Calculated properties

## Sn<sub>3</sub>Ge<sub>12</sub>Pb in P3m1, #156, under uniaxial strain of -0.5% in the [11-20] direction
PBEsol results
cell volume per atom: 26.0 Å³ per atom

## MoWCo4Ni2 in Cmmm, -2.4% biaxial strain in the (010) plane
HSE06 results
cell volume per atom: 11.0 Å³ per atom

## KRhBr<sub>6</sub> in R-3, #148
BEEF-vdW results
cell volume per atom: 30.8 Å³ per atom

## B<sub>5</sub>PAs<sub>2</sub>Sb<sub>2</sub> in I-4m2, #119
vdW-DF results
cell volume per atom: 16.0 Å³ per atom

## Sr3BiO6 in R-3
SevenNet-l3i5 (machine-learned potential) results
cell volume per atom: 17.1 Å³ per atom

## B2 CoAl in Pm-3m
LDA results
cell volume per atom: 10.8 Å³ per atom

## CuAgCdSnSe<sub>2</sub>Te<sub>2</sub> in P1, #1
r2SCAN results
cell volume per atom: 29.0 Å³ per atom

## Hf<sub>5</sub>Pd<sub>2</sub> in I4/mmm, #139
PBEsol results
cell volume per atom: 19.4 Å³ per atom